Simulation summary

formula  symmetry  functional  result
BiTeO4  C2  r2SCAN  elastic constant (C11) 160 GPa; elastic constant (C12) 44.0 GPa; elastic constant (C13) 83.0 GPa; elastic constant (C22) 108 GPa; elastic constant (C23) 56.9 GPa; elastic constant (C33) 117 GPa
Ag2MgSnSe4  I-42m  r2SCAN+rVV10 and r2SCAN  elastic constant (C11) 59.5 GPa; elastic constant (C12) 48.4 GPa; elastic constant (C13) 47.1 GPa; elastic constant (C33) 66.1 GPa; elastic constant (C44) 15.1 GPa; elastic constant (C66) 19.8 GPa
Mg4Te3Se  R3m  r2SCAN+rVV10 and r2SCAN  elastic constant (C11) 63.4 GPa; elastic constant (C12) 31.0 GPa; elastic constant (C13) 27.6 GPa; elastic constant (C33) 69.0 GPa; elastic constant (C44) 11.8 GPa; elastic constant (C14) 5.5 GPa
AgAuAl2O4  P-6m2  r2SCAN  elastic constant (C11) 323 GPa; elastic constant (C12) 97.4 GPa; elastic constant (C13) 84.4 GPa; elastic constant (C33) 510 GPa; elastic constant (C44) 23.1 GPa
YTiO3  Cc  r2SCAN+U and HSE06  elastic constant (C46) -1.3 GPa
CuMnInTe3  Cm  r2SCAN+rVV10 and PBEsol+U  elastic constant (C11) 79.2 GPa; elastic constant (C12) 29.2 GPa; elastic constant (C13) 36.2 GPa; elastic constant (C22) 75.1 GPa; elastic constant (C23) 38.4 GPa; elastic constant (C33) 71.2 GPa
Cu3PSe2S2  Pmn2_1  r2SCAN  elastic constant (C44) 30.1 GPa; elastic constant (C55) 28.9 GPa; elastic constant (C66) 32.0 GPa
ZnGaAlSe4  I-4  r2SCAN  elastic constant (C11) 65.1 GPa; elastic constant (C12) 30.5 GPa; elastic constant (C13) 34.8 GPa; elastic constant (C33) 70.8 GPa; elastic constant (C44) 38.2 GPa; elastic constant (C66) 36.9 GPa
MgBe2Se3  Cc  r2SCAN  elastic constant (C44) 35.1 GPa; elastic constant (C55) 29.6 GPa; elastic constant (C66) 38.8 GPa; elastic constant (C15) 12.2 GPa; elastic constant (C25) -9.4 GPa; elastic constant (C35) -0.5 GPa
Sc2TiO5  Cmc2_1  r2SCAN  elastic constant (C44) 87.7 GPa; elastic constant (C55) 85.9 GPa; elastic constant (C66) 35.8 GPa
GeO2N  Pm  r2SCAN+rVV10 and r2SCAN  elastic constant (C46) 1.0 GPa
MgGa2SnAs4  I-42m  r2SCAN+rVV10 and r2SCAN  elastic constant (C11) 91.2 GPa; elastic constant (C12) 49.4 GPa; elastic constant (C13) 49.1 GPa; elastic constant (C33) 98.2 GPa; elastic constant (C44) 42.6 GPa; elastic constant (C66) 44.2 GPa